{"compound": "ZnB2S4O16", "space_group": "P21/c, #14", "method": "HSE06", "electronic permittivity": 2.43, "refractive index": 1.56, "birefringence": 0.035, "reflectance below the gap": 0.048, "electronic polarisability [Å³ per formula unit]": 20.9}
{"compound": "lanthanum aluminium oxide", "space_group": "Cmcm, #63", "method": "HSE06", "electronic permittivity": 3.19, "refractive index": 1.79, "birefringence": 0.007, "reflectance below the gap": 0.080, "electronic polarisability [Å³ per formula unit]": 7.47, "measured": "LaAlO3 (phase not stated): electronic permittivity 4, refractive index 4.98 (at 299792 nm, at 1 THz)"}